crystal; space group; case; functional; remark; result
Cd₆ZnS₇; R3, rhombohedral; V_Cd⁰ (site 2 of 2), supercell size: 28 atoms; PBEsol; doubtful: the moment doesn't fit the electron count, so bands are partly filled on this k-mesh; "net spin magnetisation per cell 1.248 μB; maximum local spin moment 0.133 μB"
TiCoSi; P6̄2m, hexagonal; Ru_Co, x_Ru = 16.7%; revPBE; doubtful; net spin magnetisation per cell 0.031 μB
Ga3PO7; R3m; neutral Ga vacancy, 33-atom cell; PBE+D3(BJ); -; "net spin magnetisation per cell 3 μB; maximum local spin moment 0.780 μB"
HfZrO₄ (hafnium zirconate); P4̄m2, tetragonal; N_O (next to 2 Hf), 25% N-doped, under -1% (001) epitaxial strain; PW91; doubtful: the moment doesn't fit the electron count, so bands are partly filled on this k-mesh; "net spin magnetisation per cell 0.685 μB; maximum local spin moment 0.465 μB"
Ga₅AlP₂As₄; Pm, monoclinic; Ge_As (site 2 of 4), x_Ge = 12.5%; PBEsol; doubtful; "net spin magnetisation per cell 0.233 μB; maximum local spin moment 0.038 μB"
NiBr₂ (nickelous bromide); -; S_Br in a sheet, 1 in every 24 substituted; HSE06; -; net spin magnetisation per cell 23 μB
AgO₄I; I4̄2m, tetragonal; Te_I, -1% biaxial strain in the (001) plane (indexed on the ordered cell), 25% Te doping; r2SCAN; doubtful; "net spin magnetisation per cell 1 μB; maximum local spin moment 0.198 μB"
AgTlSe; Pnma, orthorhombic; Sb_Se, 1 in every 8 substituted; LDA; doubtful; "net spin magnetisation per cell 0.006 μB; maximum local spin moment 0.002 μB"
In₂Ga₂N₃As; Pm, monoclinic; V_N⁰ (site 3 of 3), supercell size: 32 atoms; LAK; doubtful; "net spin magnetisation per cell 0.409 μB; maximum local spin moment 0.139 μB"
In₃GaSe₂S₂; P3m1, trigonal; V_In⁰ (next to 1 In and 3 Se), supercell size: 32 atoms; LDA; doubtful; "net spin magnetisation per cell 0.000 μB; maximum local spin moment 0.000 μB"
CsICl₂ (cesium dichloroiodate); R3̄m, rhombohedral; Te_I, 1 in every 8 substituted; RPBE; -; "net spin magnetisation per cell 0.999 μB; maximum local spin moment 0.391 μB"
InGaAlP₃; P3m1, trigonal; Cd_In, 1 in every 4 substituted; HSE03; doubtful; "net spin magnetisation per cell 0.000 μB; maximum local spin moment 0.000 μB"
Al₈Se₅S₃; P3m1, trigonal; Sn_Al (site 5 of 8), 1 in every 24 substituted; rSCAN; doubtful; "net spin magnetisation per cell 0.375 μB; maximum local spin moment 0.043 μB"
ThCN; C2/m; Ba on the Th site, 1 out of 8; PBEsol; doubtful: the moment doesn't fit the electron count, so bands are partly filled on this k-mesh; "net spin magnetisation per cell 1.331 μB; maximum local spin moment 0.145 μB"
Ga₄Se₃S; R3m, rhombohedral; V_Ga⁰ (site 3 of 4), supercell size: 32 atoms; PBE+D3(BJ); doubtful: the moment doesn't fit the electron count, so bands are partly filled on this k-mesh; "net spin magnetisation per cell 0.555 μB; maximum local spin moment 0.032 μB"
Li₂GaAlO₄; C222₁, orthorhombic; Ti_Al, x_Ti = 25%; HSE06; doubtful; net spin magnetisation per cell 0.988 μB